Computed values

[transition-state theory on ωB97M-V//r²SCAN+rVV10] aminated monoclinic HfO2(001), with 3.8 bridging NH2 and 3.8 bridging OH per nm², bis(ethylcyclopentadienyl)ruthenium adsorbed, 1.06 nm² cell (remark: not checked against measurements; crowded by its periodic images; the slab has a lower form): Arrhenius desorption activation energy of the intact molecule at 250 °C = 1.00 eV, log10 of the rate constant for non-dissociative desorption in s⁻¹ at 150 °C = 5.9, log10 of the rate constant for non-dissociative desorption in s⁻¹ at 250 °C = 8.2, log10 of the rate constant for non-dissociative desorption in s⁻¹ at 350 °C = 9.8, log10 of the rate constant for non-dissociative desorption in s⁻¹ at 450 °C = 10.9
[transition-state theory on optB88-vdW//r²SCAN+rVV10] amorphous SiO2 surface with an OH density of 4.1 nm⁻², Co(CO)3(NO) adsorbed, 1.45 nm² cell, gas at 10 Pa (remark: not checked against measurements; one patch of a glass that a learned potential made; the slab has a lower form): log10 of the equilibrium fractional coverage by the intact molecule at 250 °C, ignoring reactions = -6.1